First-principles data

With scalar-relativistic r2SCAN, we obtain for an isolated pair of neutral Ba and Hf atoms (lowest electronic state found, classical scattering by the repulsive part of the potential, by centre-of-mass energy) (remark: not checked against measurements) a momentum-transfer cross section (at 100 eV) of 5.82 Å², a momentum-transfer cross section (at 300 eV) of 3.73 Å², a momentum-transfer cross section (at 1000 eV) of 2.12 Å² and a momentum-transfer cross section (at 3000 eV) of 1.20 Å². With scalar-relativistic MP2, we obtain for a pair of neutral Si and Te atoms in vacuum (classical trajectories on the repulsive branch of the lowest potential curve found, at the stated c.m. energy) (remark: not checked against measurements) a momentum-transfer cross section (at 100 eV) of 4.14 Å², a momentum-transfer cross section (at 300 eV) of 2.45 Å², a momentum-transfer cross section (at 1000 eV) of 1.26 Å² and a momentum-transfer cross section (at 3000 eV) of 0.598 Å². With scalar-relativistic r2SCAN, we obtain for an isolated pair of neutral Cl and Nb atoms (lowest electronic state found, classical scattering by the repulsive part of the potential, by centre-of-mass energy) (remark: not checked against measurements) a momentum-transfer cross section (at 100 eV) of 3.99 Å², a momentum-transfer cross section (at 300 eV) of 2.42 Å², a momentum-transfer cross section (at 1000 eV) of 1.21 Å² and a momentum-transfer cross section (at 3000 eV) of 0.580 Å². Calculations on a pair of neutral K and Pb atoms in vacuum (classical trajectories on the repulsive branch of the lowest potential curve found, at the stated c.m. energy) with scalar-relativistic Hartree-Fock (remark: not checked against measurements) yield a momentum-transfer cross section (at 100 eV) of 5.16 Å², a momentum-transfer cross section (at 300 eV) of 3.04 Å², a momentum-transfer cross section (at 1000 eV) of 1.60 Å² and a momentum-transfer cross section (at 3000 eV) of 0.825 Å². With scalar-relativistic r2SCAN, we obtain for a pair of neutral Ge and La atoms in vacuum (classical trajectories on the repulsive branch of the lowest potential curve found, at the stated c.m. energy) (remark: not checked against measurements) a momentum-transfer cross section (at 100 eV) of 5.04 Å², a momentum-transfer cross section (at 300 eV) of 3.10 Å², a momentum-transfer cross section (at 1000 eV) of 1.71 Å² and a momentum-transfer cross section (at 3000 eV) of 0.901 Å². Calculations on a pair of neutral Au and Tl atoms in vacuum (classical trajectories on the repulsive branch of the lowest potential curve found, at the stated c.m. energy) with scalar-relativistic LDA (remark: not checked against measurements) yield a momentum-transfer cross section (at 100 eV) of 6.13 Å², a momentum-transfer cross section (at 300 eV) of 4.09 Å², a momentum-transfer cross section (at 1000 eV) of 2.41 Å² and a momentum-transfer cross section (at 3000 eV) of 1.39 Å². Calculations on an isolated pair of neutral Ga and Sr atoms (lowest electronic state found, classical scattering by the repulsive part of the potential, by centre-of-mass energy) with scalar-relativistic MP2 (remark: not checked against measurements) yield a momentum-transfer cross section (at 100 eV) of 4.31 Å², a momentum-transfer cross section (at 300 eV) of 2.58 Å², a momentum-transfer cross section (at 1000 eV) of 1.41 Å² and a momentum-transfer cross section (at 3000 eV) of 0.745 Å². With scalar-relativistic LDA, we obtain for an isolated pair of neutral P and In atoms (lowest electronic state found, classical scattering by the repulsive part of the potential, by centre-of-mass energy) (remark: not checked against measurements) a momentum-transfer cross section (at 100 eV) of 3.82 Å², a momentum-transfer cross section (at 300 eV) of 2.35 Å², a momentum-transfer cross section (at 1000 eV) of 1.24 Å² and a momentum-transfer cross section (at 3000 eV) of 0.598 Å². Calculations on an isolated pair of neutral Ar and As atoms (lowest electronic state found, classical scattering by the repulsive part of the potential, by centre-of-mass energy) with scalar-relativistic r2SCAN (remark: not checked against measurements) yield a momentum-transfer cross section (at 100 eV) of 3.85 Å², a momentum-transfer cross section (at 300 eV) of 2.22 Å², a momentum-transfer cross section (at 1000 eV) of 1.08 Å² and a momentum-transfer cross section (at 3000 eV) of 0.526 Å². Calculations on a pair of neutral He and Ba atoms in vacuum (classical trajectories on the repulsive branch of the lowest potential curve found, at the stated c.m. energy) with scalar-relativistic Hartree-Fock (remark: not checked against measurements) yield a momentum-transfer cross section (at 100 eV) of 2.08 Å², a momentum-transfer cross section (at 300 eV) of 1.02 Å², a momentum-transfer cross section (at 1000 eV) of 0.396 Å² and a momentum-transfer cross section (at 3000 eV) of 0.148 Å². With scalar-relativistic r2SCAN, we obtain for a pair of neutral Ga and Ta atoms in vacuum (classical trajectories on the repulsive branch of the lowest potential curve found, at the stated c.m. energy) (remark: not checked against measurements) a momentum-transfer cross section (at 100 eV) of 4.46 Å², a momentum-transfer cross section (at 300 eV) of 2.85 Å², a momentum-transfer cross section (at 1000 eV) of 1.63 Å² and a momentum-transfer cross section (at 3000 eV) of 0.918 Å². Calculations on an isolated pair of neutral O and S atoms (lowest electronic state found, classical scattering by the repulsive part of the potential, by centre-of-mass energy) with scalar-relativistic LDA (remark: not checked against measurements) yield a momentum-transfer cross section (at 100 eV) of 1.96 Å², a momentum-transfer cross section (at 300 eV) of 1.16 Å², a momentum-transfer cross section (at 1000 eV) of 0.480 Å² and a momentum-transfer cross section (at 3000 eV) of 0.191 Å². Calculations on a pair of neutral Co and Hg atoms in vacuum (classical trajectories on the repulsive branch of the lowest potential curve found, at the stated c.m. energy) with scalar-relativistic PBE0 (remark: not checked against measurements) yield a momentum-transfer cross section (at 100 eV) of 4.64 Å², a momentum-transfer cross section (at 300 eV) of 2.90 Å², a momentum-transfer cross section (at 1000 eV) of 1.63 Å² and a momentum-transfer cross section (at 3000 eV) of 0.913 Å². With scalar-relativistic PBE0, we obtain for a pair of neutral Cl and Sb atoms in vacuum (classical trajectories on the repulsive branch of the lowest potential curve found, at the stated c.m. energy) (remark: not checked against measurements) a momentum-transfer cross section (at 100 eV) of 4.48 Å², a momentum-transfer cross section (at 300 eV) of 2.65 Å², a momentum-transfer cross section (at 1000 eV) of 1.36 Å² and a momentum-transfer cross section (at 3000 eV) of 0.660 Å². With scalar-relativistic LDA, we obtain for a pair of neutral Mg and Pt atoms in vacuum (classical trajectories on the repulsive branch of the lowest potential curve found, at the stated c.m. energy) (remark: not checked against measurements) a momentum-transfer cross section (at 100 eV) of 3.77 Å², a momentum-transfer cross section (at 300 eV) of 2.32 Å², a momentum-transfer cross section (at 1000 eV) of 1.21 Å² and a momentum-transfer cross section (at 3000 eV) of 0.606 Å². With scalar-relativistic Hartree-Fock, we obtain for a pair of neutral Be and Xe atoms in vacuum (classical trajectories on the repulsive branch of the lowest potential curve found, at the stated c.m. energy) (remark: not checked against measurements) a momentum-transfer cross section (at 100 eV) of 2.96 Å², a momentum-transfer cross section (at 300 eV) of 1.50 Å², a momentum-transfer cross section (at 1000 eV) of 0.643 Å² and a momentum-transfer cross section (at 3000 eV) of 0.260 Å².